Calculated properties

At the r2SCAN meta-GGA level, the F–Zr complex (F<sub>O</sub>–Zr<sub>Si</sub>) in low quartz (silica) (charge +1, C1 symmetry, local vibrational mode: the only one, mainly a stretch of Si-F, in a phonon gap) (remark: its lab check passed, but had no case like this) shows a harmonic wavenumber ν̃ of 933 1/cm.
According to r2SCAN+rVV10, the band of the antisymmetric stretch of H bonded to two Si (one mode per cell) at the reacting site after the step H* + H* → H2(g) (with both atoms from the first of two neighbouring top atoms that aren't dimerised (SiH-H and SiH-H); each site atom also has an outer H) on H-passivated Si(001)-2×1 (2.4 nm² cell) (remark: the product may have lower forms) has a band position (harmonic approximation) of 1585 1/cm and a harmonic frequency of the deuterated isotopologue (D replacing H) of 1127 1/cm.